Calculated properties

Calculations on Si2N2O (Cmc21) (at 16 GPa) with DFT-PBEsol (remark: without LO-TO splitting) yield an ω_max(Γ) of 1056 cm-1. With PET-OMAD-S (machine-learned potential), we obtain for CdBe₅Se₆ (#156) (remark: without LO-TO splitting) an ω_max(Γ) of 561 cm-1. Calculations on ScGa₂AlO₆ (#146) with SevenNet-l3i5 (machine-learned potential) (remark: without LO-TO splitting) yield an ω_max(Γ) of 661 cm-1. Calculations on L12 Ni₃Pd with WC (remark: without LO-TO splitting) yield an ω_max(Γ) of 300 cm-1.